Computed values

Within PW91, ordered In0.25Ga0.25Al0.5P in P3m1 (+3% biaxial strain parallel to (0001)) (remark: without LO-TO splitting) is found to have a highest phonon wavenumber at q = 0 (without LO–TO splitting) of 420 1/cm.